Computed values

We ran DFT-r2SCAN on a neutral S vacancy in Ti4InN2S (P-6m2) (32-atom cell) and found that its mean outward shift of the defect site's first shell of neighbours is 0.013 Å and its largest shift of a host atom is 0.036 Å.
When a neutral Pd-site vacancy (4-fold site) in La₂Pd₃AgGe₄ (P4̄m2, #115) (cell size N_atoms = 30) is calculated with DFT-r2SCAN, the mean outward shift of the defect site's first shell of neighbours is 0.117 Å and the largest shift of a host atom is 0.130 Å.
We ran DFT-r2SCAN on a neutral Al-on-Rh antisite in TiRh₄Zn₂Al (P4/mmm, #123) (cell size N_atoms = 32) and found that its mean outward shift of the defect site's first shell of neighbours is 0.067 Å and its largest shift of a host atom is 0.113 Å.
We ran DFT-r2SCAN on a neutral Ga-site vacancy (site 2 of 6) in Ga₆N₅As (Cm, #8) (cell size N_atoms = 24) (remark: doubtful: a label or description may not fit the structure that was computed) and found that its mean outward shift of the defect site's first shell of neighbours is 0.006 Å.
We ran DFT-r2SCAN on a neutral Pt-site vacancy (site 3 of 4) in Zr₂NbPt₉ (P4/mmm, #123) (cell size N_atoms = 24) and found that its mean outward shift of the defect site's first shell of neighbours is -0.007 Å and its largest shift of a host atom is 0.040 Å.
When a neutral Si-on-Ge antisite (site 8 of 8) in SnGe8Si3 (Pm) (24-atom cell) is calculated with DFT-r2SCAN, the mean outward shift of the defect site's first shell of neighbours is -0.031 Å and the largest shift of a host atom is 0.038 Å.
We ran DFT-r2SCAN on a neutral Se-site vacancy in Pb₇SnS₄Se₄ (P2/m, #10) (cell size N_atoms = 32) and found that its mean outward shift of the defect site's first shell of neighbours is -0.113 Å and its largest shift of a host atom is 0.241 Å.
We ran DFT-r2SCAN on a neutral Ag-site vacancy (next to 2 Ag and 10 Pt) in Pt₁₃Ag₃ (Amm2, #38) (cell size N_atoms = 32) and found that its mean outward shift of the defect site's first shell of neighbours is -0.065 Å and its largest shift of a host atom is 0.147 Å.
When a neutral Se-on-Te antisite in Hf₃S₃Se₂Te (P3m1, #156) (cell size N_atoms = 36) is calculated with r²SCAN+D3(BJ), the mean outward shift of the defect site's first shell of neighbours is -0.041 Å and the largest shift of a host atom is 0.042 Å.
We ran DFT-r2SCAN on a neutral Al vacancy in CaAl2S2Se2 (Cccm) (56-atom cell) and found that its mean outward shift of the defect site's first shell of neighbours is -0.196 Å and its largest shift of a host atom is 0.630 Å.
We ran DFT-r2SCAN on a neutral Ir-site vacancy (site 2 of 2) in Ir₃Pt (I4/mmm, #139) (cell size N_atoms = 32) and found that its mean outward shift of the defect site's first shell of neighbours is -0.021 Å and its largest shift of a host atom is 0.071 Å.
When a neutral Pt-on-Ge antisite (site 3 of 3) in Pd₄PtNiGe₃ (P1, #1) (cell size N_atoms = 27) is calculated with DFT-r2SCAN, the mean outward shift of the defect site's first shell of neighbours is 0.105 Å and the largest shift of a host atom is 0.603 Å.